Computed values

1. CaCoIrP2 in I-4m2: DFT-r2SCAN nearest neighbours (Co–P) 2.32 Å, nearest neighbours (Ir–P) 2.32 Å, nearest neighbours (Ca–P) 3.05 Å
2. cesium ytterbium bromide Cs3YbBr6 in P42/m: r2SCAN+rVV10 mean Bader basin volume (Cs) 37.7 Å³, mean Bader basin volume (Yb) 14.6 Å³, mean Bader basin volume (Br) 40.1 Å³
3. europium magnesium silicide EuMgSi in Pnma: DFT-r2SCAN mean Bader basin volume (Eu) 22.0 Å³, mean Bader basin volume (Mg) 7.7 Å³, mean Bader basin volume (Si) 41.5 Å³
4. intermetallic TiV2Mo5 in I4/mmm: DFT-r2SCAN colour CIELAB (L*) 82, colour CIELAB (a*) -1, colour CIELAB (b*) 2, colour CIELAB (C*) 2
5. SnP2O6F2 in P-3: GW (G0W0 from r2SCAN) theoretical least direct gap 8.71 eV, quasiparticle weight at valence top 0.81, quasiparticle weight at conduction bottom 0.86, theoretical band gap with spin-orbit coupling 8.40 eV, theoretical least direct gap with spin-orbit coupling 8.71 eV
6. lanthanum zirconium rhodium arsenide La2ZrRh4As3 in P-4m2: DFT-r2SCAN states at the Fermi level per eV per atom of its element (La 5d) 0.62, states at the Fermi level per eV per atom of its element (La 4f) 0.089, states at the Fermi level per eV per atom of its element (Zr 4d) 0.97, states at the Fermi level per eV per atom of its element (Rh 4d) 0.57, states at the Fermi level per eV per atom of its element (As 4s) 0.014, states at the Fermi level per eV per atom of its element (As 4p) 0.29
7. alpha-NaFeO2-type KBiSe2: r2SCAN+rVV10 band centre from the valence band top (filled shells, Se 4p) -1.49 eV
8. KEu(SO4)2 in P-3m1: DFT-r2SCAN magnetisation 0.35 T